Calculations on IrRh3Cu3(0001) surface (#176) (10.8 Å thin film) with r²SCAN yield an average nearest-neighbor distance of 2.571 Å, a vertical distance between the film's topmost and bottommost nuclei of 8.639 Å and a min. internuclear distance of 2.510 Å.

With MS-B86bl, we obtain for a (001) film of BaAuGa2 (about 14 Å thick (on the ordered crystal's own axes), with In for the outermost Ga) a work function Φ of 3.6 eV.

With r2SCAN+D3(BJ), we obtain for a 2D sheet of HfSe5 (#63) (2-layer stack) an average nearest-neighbor distance of 2.539 Å, a thickness d from the bottommost to the topmost atom of 12.06 Å and an average interlayer spacing of 6.876 Å.

Calculations on In4Se3S (#1) with r2SCAN+D3(BJ) yield a formation energy of -0.7 eV atom⁻¹.

Calculations on a (0001)-oriented film of Pt2Au (film thickness ~14 Å, {111}-oriented with respect to the parent cubic axes, Ni in place of the outermost Pt) with HLE17 yield a density of states within about 0.2 eV of the Fermi energy of 1.220 states/eV per atom, a spin polarization near EF of -60.92 % and a maximum site-projected spin moment of 0.666 μ_B.

With LDA, we obtain for Mg substituting for Bi (5-fold site) in UBi2 (P4/nmm) (12.5% Mg) (remark: not the ground state) a density of states within about 0.4 eV of the Fermi energy of 2.558 states/eV per atom, a spin polarization near EF of 77.16 %, a net spin magnetic moment per cell of 9.568 μ_B and a maximum site-projected spin moment of 2.240 μ_B.

With PET-OMat-S (machine-learned potential), we obtain for a vanadium atom occupying a Hf lattice site in Hf4SiP (#124) (1-in-16 replacement) a substitution energy E_sub of 1.0 eV.

With r2SCAN+rVV10, we obtain for Fe5Co (#10) a cell volume per atom of 11 Å^3/atom.

With r²SCAN, we obtain for Y5Ir4In(110) surface (#123) (9.4 Å thin film) (remark: doubtful) a density of states within about 0.2 eV of the Fermi energy of 0.575 states/eV per atom.

Calculations on a neutral Pt vacancy (next to 1 Nb and 11 Pt) in NbPt7 (C2/m) (32-atom cell) with r²SCAN yield an average nearest-neighbor outward relaxation at the defect site of -0.043 Å and a maximum host-atom displacement Δr_max of 0.062 Å.

With LDA, we obtain for Rb4GaI5 (I4) a calculated minimum direct band gap of 3.303 eV.

With PET-OMat-S (machine-learned potential), we obtain for I_{Te} in MgZn3Se3Te (#156) (1-in-4 replacement) a substitution energy E_sub of 0.6 eV.

Calculations on Mo2Ru5 (#166) with EV93 yield a calculated electronic band gap of 0.0 eV.

Calculations on TiAu3Zn2(110) surface (#123) (8.6 Å thin film) with WC yield a work function Φ of 4.5 eV.

Calculations on the (010) surface of Ba2SnGe (Amm2) (7.7 Å film) with r2SCAN+rVV10 (remark: doubtful: it includes the strain energy of another functional's geometry) yield an E_surf of 0.9 J m-2.

Calculations on Cs_{Ba} in Ruddlesden-Popper Ba2ZrO4 (#139) (1-in-10 replacement) with BLYP (remark: doubtful: it includes the strain energy of another functional's geometry) yield a substitution energy E_sub of 4.3 eV.

Calculations on Ca2H3Br(10-10) surface (#164) (10.0 Å thin film) with PBEsol yield an E_surf of 1.0 J m-2.

Calculations on Au5Zn2Ga2 (C2/m) with PBEsol yield a cell volume per atom of 17 Å^3/atom.

With PBEsol, we obtain for Al6As5P (#8) an ε(0) of 11.

With LDA, we obtain for V_{C}× in MgY3C (#221) (40-atom supercell) a density of states within about 0.4 eV of the Fermi energy of 1.069 states/eV per atom.

Calculations on Al3GaGe2O10 (Cm) with LDA (remark: doubtful: it includes the strain energy of another functional's geometry) yield a formation energy of -2.6 eV atom⁻¹.

Calculations on CrFePd6 (#123) with PBEsol yield a magnetic moment per atom of 0.9 μB per atom.

With PET-OMat-S (machine-learned potential), we obtain for V_{Mg}× (site 1 of 7) in Mg14NiSn (#38) (32-atom supercell, referenced to the pure elements) a formation enthalpy of 0.8 eV.

Calculations on Cd2Si2Sb3As (#5) with r²SCAN yield a transverse sound velocity vt of the polycrystalline aggregate of 2.299 km s⁻¹ and a Debye temperature ΘD from the average sound velocity of 249.3 K.

Calculations on Cd3Hg2S3Se2(100) surface (#5) (18.8 Å thin film) with r2SCAN+rVV10 yield a calculated minimum direct band gap of 0.993 eV.

Calculations on Sc3Hf3MnTe2 (#189) with rVV10 yield a cell volume per atom of 22 Å^3/atom.

With PBEsol, we obtain for In_{Cd} (next to 1 S and 3 Se) in Mg2Cd2S3Se (#156) (1-in-8 replacement) a substitution energy E_sub of 1.0 eV.

Calculations on In5N2As2Sb(010) surface (#8) (8.0 Å thin film) with r²SCAN yield a calculated electronic band gap of 0.8 eV.

Calculations on In3Bi3Se3S5 (#1) with r²SCAN yield a density of states within about 0.4 eV of the Fermi energy of 0.235 states/eV per atom and a mixing energy relative to In3Bi3Se8 and In3Bi3S8 in the R-3m structure of 4.145 meV per atom.

Calculations on Mg2HgTe3 (#9) with r²SCAN yield a calculated maximum bandgap in the neighbourhood of the Fermi energy of 1.683 eV and a calculated electronic gap between occupied and empty levels of 1.683 eV.

With r²SCAN, we obtain for Ge_{Al}× (4-fold site) in LaAgAl4Ge2 (#166) (32-atom supercell) an average nearest-neighbor outward relaxation at the defect site of 0.030 Å and a maximum host-atom displacement Δr_max of 0.062 Å.

Calculations on Ti4Al (Imma) with r2SCAN+D3(BJ) yield a cell volume per atom of 16 Å^3/atom.